With optB88-vdW//rev-vdW-DF2, we obtain for HCN(ads) → CH(ads) + N(ads) on Al-terminated Al3Ta(110) (remark: not checked against measurements) a reaction energy E_rxn, non-interacting separate adsorbates of -0.59 eV. Calculations on the reaction Si-O + HF → Si-F + H-O of one molecule with one Si-O bond in amorphous-phase Si2N2O (at one 1.64 Å bond picked as typical, with the attacked Si bonded to 1 O and 3 N, and the leaving O to 2 Si at an angle of 114° to the bond) with r²SCAN on r²SCAN+rVV10 geometries (remark: the same calculation in r2SCAN+rVV10 missed its lab check on reaction energies; a learned potential made the glass; the attacked bond doesn't fully break) yield an energy of the product minus that of the free molecule plus the empty glass of 1.42 eV. Calculations on the reaction Zn(C2H5)(acac)* → Zn(acac)* + C2H5* on Ni(111) (acac: acetylacetonate) with optB88-vdW//rev-vdW-DF2 (remark: this method puts whole depositions too far uphill) yield a reaction energy E_rxn, non-interacting separate adsorbates of -0.16 eV. With rev-vdW-DF2, we obtain for the reaction AlH3Cl* → AlH3* + Cl* on Ir(111) (remark: this method puts whole depositions too far uphill; a bond is so stretched that an adsorbate may be little more than its pieces) a reaction energy E_rxn, non-interacting separate adsorbates of 1.01 eV. With RPBE//rev-vdW-DF2, we obtain for the elementary step CH3N(C)CH2* + * → CH3N(C)CH* + H* on Rh(111) (remark: not checked against measurements) a reaction energy E_rxn, non-interacting separate adsorbates of 0.06 eV. With HSE06-D3(BJ)//r²SCAN+rVV10, we obtain for the reaction O-[C4H12NSi]* + Zr(NMe2)4 → O-Zr(NMe2)3* + [C4H12NSi]NMe2* (Zr(NMe2)4 = tetrakis(dimethylamido)zirconium) at a full inhibitor layer of bis(dimethylamino)dimethylsilane (bound by SiMe2(NMe2)2 + H* → SiC4H12N* + C2H7N; 2.3 per nm²), less one molecule per cell, on m-ZrO2(-111) hydroxylated with 4.5 bridging OH nm⁻² (1.33 nm² cell) (remark: not checked against measurements; other bonds change too) an energy change of reaction from isolated reactants to adsorbed products of 0.37 eV. Calculations on the reaction Ti(N(CH3)2)3(Cp)* → Ti(N(CH3)2)3* + (Cp)* on Si-terminated TiSi(210) (axes b < c < a) with r²SCAN+rVV10//rev-vdW-DF2 (remark: this method puts whole depositions too far uphill) yield a reaction energy E_rxn, non-interacting separate adsorbates of -1.59 eV. Calculations on the reaction SiH2(g) → SiH2* (addition to dangling bonds; the Si atom bridges the two sites) at the two atoms of one dimer (bare Ge and bare Ge) on otherwise chlorine-terminated Si(001) 2x1 surface (2.36 nm² cell) with r²SCAN+rVV10 (remark: not checked against measurements; a structure isn't fully relaxed) yield an E(product) − E(separated reactants) of -3.56 eV. Calculations on the reaction B-O + H2O → B-OH + H-O of one molecule with one B-O bond in boron-doped amorphous silica (4 B per 15 Si, Si30B8O72 supercell) (lowest found in a search over such bonds) with rev-vdW-DF2 on r²SCAN+rVV10 geometries (remark: the same calculation in r2SCAN+rVV10 missed its lab check on reaction energies; the glass is a bond-switching model) yield an energy of the product minus that of the free molecule plus the empty glass of -0.82 eV. With rev-vdW-DF2 on r²SCAN+rVV10 geometries, we obtain for the reaction Ti-O + HF → Ti-F + H-O of one molecule with one Ti-O bond in amorphous TiO2 (lowest found in a search over such bonds) (remark: the same calculation in r2SCAN+rVV10 missed its lab check on reaction energies; a learned potential made the glass; the search is unsure in glasses with a metal; the attacked bond doesn't fully break) an energy of the product minus that of the free molecule plus the empty glass of -1.10 eV. Calculations on the reaction CCCC* → 2 C2* on Al/Ir-terminated IrAl(110) with rev-vdW-DF2 (remark: not checked against measurements) yield a reaction energy E_rxn, non-interacting separate adsorbates of -0.66 eV. With r²SCAN+rVV10, we obtain for the reaction NH2* + H* → NH* + H2(g) (elimination from an adsorbed fragment; the group's H leaves with the other site's H) at two neighbouring top atoms (Ga-NH2 and Ga-H) on otherwise H-covered GaN(0001) (H on three top atoms in four, 1.05 nm² cell) (remark: not checked against measurements; the surface rearranged as it relaxed) a ΔE to the non-interacting products (reaction energy) of 1.46 eV, an energy of reaction to the adsorbed products (desorption not included) of 1.24 eV and a desorption energy of the volatile product of 0.22 eV. With rev-vdW-DF2//r²SCAN+rVV10, we obtain for the reaction [C4H10O3P]* + HfCp(NMe2)3 → NMe2* + [C4H10O3P]Hf(C5H5)(NMe2)2* (HfCp(NMe2)3 = (cyclopentadienyl)tris(dimethylamido)hafnium) at a full inhibitor layer of butylphosphonic acid (bound by BuPO3H2 → PC4H10O3* + ½ H2; 5.4 per nm²) on bare copper(111) (1.48 nm² cell) (remark: not checked against measurements; a product has no bond to the surface, and might desorb; a surface atom is drawn up, over an unknown barrier) an energy change of reaction from isolated reactants to adsorbed products of 0.09 eV. Calculations on the reaction CH3CH* → CH3C* + H* on Si-terminated CoSi2(111) with RPBE//rev-vdW-DF2 (remark: not checked against measurements) yield a reaction energy E_rxn, non-interacting separate adsorbates of 0.63 eV. With optB88-vdW//r²SCAN+rVV10, we obtain for the reaction MoOCl4 → MoOCl3* + Cl* at a full inhibitor layer of 3-hexyne (bound by hexyne → C6H9* + ½ H2; 3.4 per nm²) on bare tungsten(110) (1.48 nm² cell) (remark: not checked against measurements; a product has no bond to the surface, and might desorb) an energy change of reaction from isolated reactants to adsorbed products of -1.40 eV. Calculations on the reaction Si-H + HF → Si-F + H2 of one molecule with one Si-H bond in a-SiCN:H (21 at.% H, Si46N32C26H28) (at one 1.49 Å bond picked for a low transition state, with the attacked Si bonded to 1 H, 1 N and 2 C, and the leaving H to 1 Si) with rev-vdW-DF2 on r²SCAN+rVV10 geometries (remark: the same calculation in r2SCAN+rVV10 missed its lab check on reaction energies; the glass is a bond-switching model; other bonds change too; this glass's gap and easiest reactions may be those of defects) yield a reaction energy (relative to the gas-phase molecule and pristine glass, by-product in the gas phase, negative if exothermic) of -1.50 eV.